Calculated properties

rVV10 gives Hf2ZrS4Te2 (space group P3m1, trigonal) (at 1 GPa) a mean atomic volume of 24.8 Å^3/atom. PBEsol gives SrZn3S4 (space group P4/mmm, tetragonal) a mean atomic volume of 19.1 Å^3/atom.